First-principles data

Compound  Case  Functional  Remark  Result
F-for-O substitution in amorphous In-Ga oxide with 1 In to every 1 Ga  at an O site originally bonded to Ga at 1.90 Å, Ga at 1.92 Å, In at 2.24 Å  DFT-r2SCAN  a learned potential made the glass; not checked against measurements; one site in one model; may include the glass's own relaxation; in a larger cell the conduction band may take its electrons  E_c − ε(+1/−1) -0.90 eV
interstitially incorporated O2 molecule in amorphous InGaZnO4 prepared by melt quenching at 270 K/ps  at a site beside a void where it rests at charge 0 as a triplet O2 molecule, with O bonded to In at 2.60 Å, and O bonded to Zn at 2.37 Å  HSE06 (relaxed in HSE06)  a learned potential made the glass; not checked against measurements, and a related check on crystals missed; one site in one model  E_c − ε(0/−2) 0.82 eV; E_c − ε(0/−1) 1.03 eV; E_c − ε(−1/−2) 0.62 eV
O-vacancy defect in an a-Ga-Zn-O film composition of Ga:Zn = 2:1 (atomic)  168-atom sample no. 7  DFT-r2SCAN  a learned potential made the glass; not checked against measurements; the RPA puts such levels lower in energy; corrected for the glass's own relaxation  CTL (+2/0) depth from the CBM, most stable site at each charge -0.19 eV
O-vacancy defect in an a-In-Ga-O film composition of In:Ga = 2:1 (atomic)  180-atom sample no. 5  HSE06 (relaxed in HSE06)  a learned potential made the glass; not checked against measurements; the RPA puts such levels lower in energy; corrected for the glass's own relaxation  CTL (+2/0) depth from the CBM, most stable site at each charge -0.46 eV
interstitial O in amorphous In-Ga oxide (In:Ga = 1:2)  at a site where it rests at charge 0 as a peroxide ion, with O bonded to Ga at 1.91 Å, Ga at 1.94 Å, and O bonded to Ga at 1.99 Å, Ga at 2.03 Å  HSE06 (relaxed in HSE06)  a learned potential made the glass; not checked against measurements, and a related check on crystals missed; one site in one model  E_c − ε(0/−1) 0.61 eV; E_c − ε(−1/−2) 1.49 eV; ε(0/−2) − E_v 1.96 eV; ε(0/−1) − E_v 2.40 eV; ε(−1/−2) − E_v 1.51 eV
interstitial O in amorphous In-Ga-Zn oxide (In:Ga:Zn = 1:1:2)  mean over sites  HISS  a learned potential made the glass; not checked against measurements, and a related check on crystals missed  E_c − ε(0/−2) 1.44 eV; ε(0/−2) − E_v 1.95 eV
N-for-O substitution in amorphous In-Zn oxide with 1 In to every 3 Zn  at an O site originally bonded to Zn at 1.95 Å, Zn at 1.99 Å, Zn at 2.04 Å, In at 2.08 Å  HSE06 (relaxed in HSE06)  a learned potential made the glass; not checked against measurements, and a related check on crystals missed; one site in one model; may include the glass's own relaxation  E_c − ε(+1/0) 0.34 eV; E_c − ε(0/−1) 0.72 eV; ε(+1/−1) − E_v 1.60 eV; ε(+1/0) − E_v 1.79 eV; ε(0/−1) − E_v 1.41 eV
an adatom of O on free-standing monolayer h-BN  -  DFT-HSE06  the conduction band edge is a weakly bound state; such values missed their lab check  E_c − ε(+1/0) 7.09 eV; E_c − ε(0/−1) 2.45 eV; E_c − ε(−1/−2) -0.67 eV
a-InGaZnO (In:Ga:Zn = 2:1:1) with one O atom replaced by N  at an O site originally bonded to In at 2.10 Å, In at 2.17 Å, In at 2.19 Å, In at 2.38 Å  HSE06 (relaxed in HSE06)  a learned potential made the glass; not checked against measurements, and a related check on crystals missed; the RPA puts such levels lower in energy; one site in one model; includes a lasting rearrangement of the glass  E_c − ε(+1/−1) 1.07 eV
N on O's site in amorphous In-Ga-Zn oxide (In:Ga:Zn = 2:3:1)  at an O site originally bonded to Ga at 1.84 Å, Ga at 1.85 Å, In at 2.16 Å  HISS  a learned potential made the glass; not checked against measurements, and a related check on crystals missed; one site in one model  E_c − ε(+1/−1) 1.83 eV; ε(+1/−1) − E_v 1.87 eV
a-InGaZnO (In:Ga:Zn = 2:2:1) with one O atom replaced by Cl  at an O site originally bonded to In at 2.12 Å, Zn at 2.13 Å, In at 2.19 Å, In at 2.25 Å  DD-PBE0  a learned potential made the glass; not checked against measurements; one site in one model; includes a lasting rearrangement of the glass  E_c − ε(+1/−1) -0.68 eV
hydrogen interstitial defect in a-Ga-Zn-O, Ga/Zn = 5/1  174-atom sample no. 3  HSE06 (relaxed in HSE06)  a learned potential made the glass; not checked against measurements; the RPA puts such levels lower in energy  conduction band minimum minus the (+1/-1) transition level from the lowest formation energy over sites in each charge state (only the hydride included for -1) -0.22 eV; CTL (+1/-1) depth from the CBM, most stable site at each charge -0.22 eV